Calculated properties

As₇Mn₆Ni₁₆ (No. 225); r²SCAN; electrons per atom (filled shells, Mn 3d) 5.6; band centre from the Fermi level (filled shells, Mn 3d) -2.89 eV; electrons per atom (filled shells, Ni 3d) 8.9; band centre from the Fermi level (filled shells, Ni 3d) -2.20 eV; electrons per atom (filled shells, As 4s) 1.6; band centre from the Fermi level (filled shells, As 4s) -13.06 eV